Simulation summary

Task: estimate the PBEsol on HSE06 geometries result for the Si-Ga pair (Si$_{C}$–Ga$_{Si}$) in 4H-SiC (4H polytype, charge 0, spin 1/2, on the hexagonal site of Si and the quasi-cubic site of C, about Cs symmetry, nucleus: C with 3 Si at 1.86 to 1.87 Å and 1 Ga at 1.96 Å, 3.21 Å from the atom with the most spin, mean of 2 alike) (remark: a mean over unlike nuclei or directions).
Answer: ¹³C Fermi contact term a 7.39 MHz, ¹³C anisotropic hyperfine parameter b (A∥ = a + 2b) 7.43 MHz and integrated spin magnetization in the atom's Voronoi volume 0.070 electrons

Task: estimate the PBEsol on HSE06 geometries result for Sc on C's site in C [Fd-3m] (charge 0, spin 1/2, about Cs symmetry, nucleus: C with 4 C at 1.49 to 1.58 Å and 1 Sc at 2.45 Å, 1.49 Å from the atom with the most spin, mean of 4 alike).
Answer: ¹³C Fermi contact term a -8.24 MHz, ¹³C anisotropic hyperfine parameter b (A∥ = a + 2b) 1.56 MHz and integrated spin magnetization in the atom's Voronoi volume 0.008 electrons

Task: estimate the r2SCAN on HSE06 geometries result for C on O's site next to C on O's site in HfZrO4 [Pc] (polar orthorhombic phase, Hf and Zr in alternate (001) planes, charge +1, spin 1/2, on the O site with 2 Hf and 2 Zr at a mean 2.19 Å and the O site with 2 Hf and 2 Zr at a mean 2.19 Å, about C1 symmetry, nucleus: C with 1 C at 1.30 Å, 2 Zr at 2.24 to 2.28 Å and 2 Hf at 2.43 to 2.62 Å, part of the defect and with the most spin) (remark: this charge is never the stable one; in a test radical the isotropic part was over 25% off the all-electron value).
Answer: ¹³C Fermi contact term a 16.8 MHz and ¹³C anisotropic hyperfine parameter b (A∥ = a + 2b) 25.7 MHz

Q: What does PBEsol on HSE06 geometries give for C on Si's site next to interstitial Na in alpha-quartz SiO2 [P3221] (charge 0, spin 1/2, about C1 symmetry, nucleus: C with 3 O at 1.32 to 1.38 Å, part of the defect and with the most spin)?
A: The ¹³C Fermi contact term a is 417 MHz, the ¹³C anisotropic hyperfine parameter b (A∥ = a + 2b) is 65.5 MHz and the integrated spin magnetization in the atom's Voronoi volume is 0.630 electrons.